Task: estimate the r²SCAN-D4//ωB97X-D3(BJ) result for the gas-phase dissociative electron attachment e⁻ + Se(NH2)(NHtBu) → Se(NHtBu) + NH2⁻ (remark: not checked against measurements).
Answer: 0 K thermochemical threshold energy 1.50 eV